Crystal & Space group & Theory & Result \\
\hline
Tl2HgSnSe4 & I-42m & r²SCAN & high-frequency dielectric constant ε_∞ 9.27 \\
L21 ScPd2Al & - & GGA-PBEsol & theoretical E_gap 0.00 eV \\